{"compound": "Al2TeSe4", "space_group": "I4/m", "method": "r2SCAN+rVV10", "bulk modulus B0 [GPa]": 27}
{"compound": "BiSnSc4N2", "space_group": "No. 187", "method": "DFT (r2SCAN)", "ε2^inter(3 eV)": 8.4, "ε2^inter(5 eV)": 8.6}